Task: estimate the DFT-r2SCAN result for K$_2$AgRhF$_6$ [Fm-3m].
Answer: mean net atomic charge of K from Bader analysis 0.92 e, mean net atomic charge of Ag from Bader analysis 0.87 e, mean net atomic charge of Rh from Bader analysis 1.60 e and mean net atomic charge of F from Bader analysis -0.72 e

Task: estimate the r²SCAN+rVV10 result for GeSb$_3$Te$_6$ [P2$_1$/m].
Answer: mean net atomic charge of Ge from Bader analysis 0.41 e, mean net atomic charge of Sb from Bader analysis 0.60 e and mean net atomic charge of Te from Bader analysis -0.37 e

Q: What does DFT-r2SCAN give for Sr$_6$ZnRu$_2$O$_{12}$ [C2/m]?
A: The mean net atomic charge of Sr from Bader analysis is 1.60 e, the mean net atomic charge of Zn from Bader analysis is 1.38 e, the mean net atomic charge of Ru from Bader analysis is 2.08 e and the mean net atomic charge of O from Bader analysis is -1.26 e.

Q: What does r²SCAN+rVV10 give for Rb$_3$Bi$_2$As [C2/c]?
A: The mean net atomic charge of Rb from Bader analysis is 0.72 e, the mean net atomic charge of Bi from Bader analysis is -0.61 e and the mean net atomic charge of As from Bader analysis is -0.93 e.

Q: What does DFT-r2SCAN give for In3Al2F9 [R-3c]?
A: The mean net atomic charge of In from Bader analysis is 0.95 e, the mean net atomic charge of Al from Bader analysis is 2.63 e and the mean net atomic charge of F from Bader analysis is -0.90 e.

Q: What does DFT-r2SCAN give for MgAgGa [Pmma]?
A: The mean net atomic charge of Mg from Bader analysis is 1.56 e, the mean net atomic charge of Ag from Bader analysis is -0.99 e and the mean net atomic charge of Ga from Bader analysis is -0.57 e.

Task: estimate the DFT-r2SCAN result for Li$_2$CdHfF$_8$ [I-4].
Answer: mean net atomic charge of Li from Bader analysis 0.92 e, mean net atomic charge of Cd from Bader analysis 1.55 e, mean net atomic charge of Hf from Bader analysis 2.94 e and mean net atomic charge of F from Bader analysis -0.79 e

Task: estimate the DFT-r2SCAN result for Ta$_2$Cr$_4$Ge$_3$C$_3$ [C2/c].
Answer: mean net atomic charge of Ta from Bader analysis 1.63 e, mean net atomic charge of Cr from Bader analysis 1.03 e, mean net atomic charge of Ge from Bader analysis -0.73 e and mean net atomic charge of C from Bader analysis -1.72 e